DFT results

When a shorted capacitor of tetragonal (P4mm) PbTiO3 (001) between RuO2-ended SrRuO3(001) electrodes (17 cation planes thick, ending in PbO, cubic perovskite SrRuO3 strained to fit the film, abrupt single-domain model, with Ca in place of all the outermost cations at its top interface) is calculated with r2SCAN+rVV10 (remark: not checked against measurements; sensitive to spin; a band edge is near the Fermi level in r2SCAN+rVV10, so carriers may spill into the film; such voltages were far off in lab checks, mostly with the wrong sign), the (φn^top − φn^bottom)/e at zero displacement field is 0.07 V.